First-principles data

1. bare Rh(111), ordered monolayer of the carboxylic acid C12H22O2 (R-COOH → RCOO* + ½ H2, R = undec-10-enyl), 5.36 molecules per nm², 1 per cell: optB88-vdW on rev-vdW-DF2 geometries (remark: not checked against measurements) reaction energy per molecule relative to the uncoated surface and gas-phase molecules (negative = favorable) -2.08 eV
2. unpassivated (110) face of rutile-structured SnO2, ordered monolayer of the sulfonic acid C18H38O3S (R-SO3H → RSO3* + H*, R = octadecyl, H* on a surface anion), coverage 2.33 molecules nm⁻², 1 per surface cell: optB88-vdW on rev-vdW-DF2 geometries (remark: not checked against measurements; sensitive to the slab's thickness) reaction energy per molecule relative to the uncoated surface and gas-phase molecules (negative = favorable) -5.05 eV
3. clean Pt(111), ordered monolayer of the phosphonic acid C4H11O3P (R-PO(OH)2 → RPO3H* + ½ H2, R = butyl), coverage 5 molecules nm⁻², 1 per surface cell: BEEF-vdW on rev-vdW-DF2 geometries (remark: not checked against measurements; includes a rearrangement of the surface) reaction energy per molecule relative to the uncoated surface and gas-phase molecules (negative = favorable) -0.41 eV
4. clean Ti(0001), ordered monolayer of the amine C4H11N (R-NH2 → RNH2*, R = butyl), coverage 4.49 molecules nm⁻², 1 per surface cell: rev-vdW-DF2 (remark: not checked against measurements; r2SCAN+rVV10's magnetism here may be an artefact; without spin, though the layer may be magnetic) reaction energy per molecule relative to the uncoated surface and gas-phase molecules (negative = favorable) -1.35 eV, monolayer formation energy per unit area from the uncoated surface and the gas (negative if favourable) -6.1 eV/nm²
5. bare AlN(10-10), ordered monolayer of the amine C10H6F17N (R-NH2 → RNH2*, R = 1H,1H,2H,2H-perfluorodecyl), 2.16 molecules per nm², 1 per cell: BEEF-vdW on rev-vdW-DF2 geometries (remark: not checked against measurements; protons moved, so the layer isn't quite the equation's product) reaction energy per molecule relative to the uncoated surface and gas-phase molecules (negative = favorable) -3.08 eV
6. unpassivated (110) face of rutile-structured GeO2, ordered monolayer of the carboxylic acid C5H10O2 (R-COOH → RCOO* + H*, R = butyl, H* on a surface anion), coverage 3.74 molecules nm⁻², 2 per surface cell: rev-vdW-DF2 (remark: not checked against measurements; sensitive to the slab's thickness) reaction energy per molecule relative to the uncoated surface and gas-phase molecules (negative = favorable) -2.18 eV, monolayer formation energy per unit area from the uncoated surface and the gas (negative if favourable) -8.1 eV/nm²
7. β-phase Si3N4(0001) (areal densities: OH 6.0 nm⁻², NH 6.0 nm⁻²), ordered monolayer of the silanetriol C11H27NO3Si (O-H* + R-Si(OH)3 → O-Si(OH)2R* + H2O, R = 11-aminoundecyl), coverage 2 molecules nm⁻², 1 per surface cell: optB88-vdW on rev-vdW-DF2 geometries (remark: not checked against measurements; the silanes aren't cross-linked; the uncoated surface has a lower, rebuilt form) reaction energy per molecule relative to the uncoated surface and gas-phase molecules (negative = favorable) -2.05 eV
8. (111) face of Si with one Si–H bond per top-layer atom, ordered monolayer of the alkene C8H7F9 (Si-H* + R-CH=CH2 → Si-CH2CH2R*, R = 1H,1H,2H,2H-perfluorohexyl), coverage 2.23 molecules nm⁻², 2 per surface cell: rev-vdW-DF2 (remark: not checked against measurements) reaction energy per molecule relative to the uncoated surface and gas-phase molecules (negative = favorable) -1.84 eV, monolayer formation energy per unit area from the uncoated surface and the gas (negative if favourable) -4.1 eV/nm²
9. clean Ru(10-10), ordered monolayer of the amine C12H27N (R-NH2 → RNH2*, R = dodecyl), coverage 4.36 molecules nm⁻², 1 per surface cell: rev-vdW-DF2 (remark: not checked against measurements) reaction energy per molecule relative to the uncoated surface and gas-phase molecules (negative = favorable) -2.19 eV, monolayer formation energy per unit area from the uncoated surface and the gas (negative if favourable) -9.5 eV/nm², bare-substrate work function 5.05 eV
10. uncovered (10-10) surface of hexagonal wurtzite-type ZnO, ordered monolayer of the alcohol C18H38O (R-OH → RO* + H*, R = octadecyl, H* on a surface anion), coverage 4.47 molecules nm⁻², 3 per surface cell: rev-vdW-DF2 (remark: not checked against measurements; protons moved, so the layer isn't quite the equation's product) reaction energy per molecule relative to the uncoated surface and gas-phase molecules (negative = favorable) -2.84 eV, monolayer formation energy per unit area from the uncoated surface and the gas (negative if favourable) -12.7 eV/nm²
11. bare Co(0001), ordered monolayer of the phosphonic acid C12H11O3P (R-PO(OH)2 → RPO3H* + ½ H2, R = biphenyl-4-yl), 3.17 molecules per nm², 1 per cell: r²SCAN+rVV10 on rev-vdW-DF2 geometries (remark: not checked against measurements) reaction energy per molecule relative to the uncoated surface and gas-phase molecules (negative = favorable) -2.54 eV, bare-substrate work function 5.11 eV
12. unpassivated (110) face of rutile-structured TiO2, ordered monolayer of the sulfonic acid C8H18O3S (R-SO3H → RSO3* + H*, R = octyl, H* on a surface anion), coverage 3.49 molecules nm⁻², 2 per surface cell: rev-vdW-DF2 (remark: not checked against measurements; sensitive to the slab's thickness) reaction energy per molecule relative to the uncoated surface and gas-phase molecules (negative = favorable) -2.47 eV, monolayer formation energy per unit area from the uncoated surface and the gas (negative if favourable) -8.6 eV/nm²
13. clean (001) surface of monoclinic HfO2, ordered monolayer of the carboxylic acid C12H25NO2 (R-COOH → RCOO* + H*, R = 11-aminoundecyl, H* on a surface anion), coverage 3.79 molecules nm⁻², 1 per surface cell: optB88-vdW on rev-vdW-DF2 geometries (remark: not checked against measurements; the surface may rebuild to a lower form; includes a rearrangement of the surface) reaction energy per molecule relative to the uncoated surface and gas-phase molecules (negative = favorable) -3.85 eV
14. bare Ta(110), ordered monolayer of the phosphonic acid C6H7O3P (R-PO(OH)2 → RPO3* + H2, R = phenyl), 5.21 molecules per nm², 2 per cell: optB88-vdW on rev-vdW-DF2 geometries (remark: not checked against measurements) reaction energy per molecule relative to the uncoated surface and gas-phase molecules (negative = favorable) -4.15 eV
15. clean Ni(111), ordered monolayer of the phosphonic acid C12H27O3P (R-PO(OH)2 → RPO3H* + ½ H2, R = dodecyl), coverage 4.81 molecules nm⁻², 1 per surface cell: rev-vdW-DF2 (remark: not checked against measurements) reaction energy per molecule relative to the uncoated surface and gas-phase molecules (negative = favorable) -2.40 eV, monolayer formation energy per unit area from the uncoated surface and the gas (negative if favourable) -11.5 eV/nm², bare-substrate work function 5.36 eV
16. bare TiN(100), ordered monolayer of the carboxylic acid C13H23F3O2 (R-COOH → RCOO* + ½ H2, R = 12,12,12-trifluorododecyl), 3.74 molecules per nm², 1 per cell: r²SCAN+rVV10 on rev-vdW-DF2 geometries (remark: not checked against measurements) reaction energy per molecule relative to the uncoated surface and gas-phase molecules (negative = favorable) -3.48 eV, bare-substrate work function 2.80 eV